According to r2SCAN+rVV10, a Pca2_1 HfO2 (001) slab in vacuum (6 cation layers) (polar axis [001], coverage of 2 H2O per 26 Å² on each face, with 1 H⁺ per 26 Å² shifted from the positive face to the negative face) (remark: not checked against measurements) has a distance between cation planes 1 and 2, counting from the positively polarised side of 2.515 Å, a distance between cation planes 2 and 3, counting from the positively polarised side of 2.507 Å, a distance between cation planes 3 and 4, counting from the positively polarised side of 2.514 Å, a distance between cation planes 4 and 5, counting from the positively polarised side of 2.521 Å and a distance between cation planes 5 and 6, counting from the positively polarised side of 2.506 Å.
According to r2SCAN+rVV10, a free-standing (100) film of 8 cation layers cut from tetragonal (P42/nmc) Hf0.5Zr0.5O2 (indexed on a 3.6 × 3.6 × 5.2 Å cell, Hf and Zr in alternate planes, at +3% biaxial strain, bare) (remark: not checked against measurements; it may have no barrier to the lower form; only metastable) has a cation interlayer distance d_1,2, counted from the surface and averaged over the two sides of the slab of 1.561 Å, a cation interlayer distance d_2,3, counted from the surface and averaged over the two sides of the slab of 1.799 Å, a cation interlayer distance d_3,4, counted from the surface and averaged over the two sides of the slab of 1.679 Å and a cation interlayer distance d_4,5, counted from the surface and averaged over the two sides of the slab of 1.822 Å.
According to r2SCAN+rVV10, a free-standing (011) film of 8 cation layers cut from polar orthorhombic (Pca21) ZrO2 (polar axis c, with 1 H2O taken up on each face and 1 × (H⁺ taken off on the positive face and H⁺ added on the negative face) per 38 Å² cell) (remark: not checked against measurements) has a distance between cation planes 1 and 2, counting from the positively polarised side of 1.390 Å, a distance between cation planes 2 and 3, counting from the positively polarised side of 1.992 Å, a distance between cation planes 3 and 4, counting from the positively polarised side of 1.735 Å, a distance between cation planes 4 and 5, counting from the positively polarised side of 1.837 Å, a distance between cation planes 5 and 6, counting from the positively polarised side of 1.758 Å and a distance between cation planes 6 and 7, counting from the positively polarised side of 1.860 Å.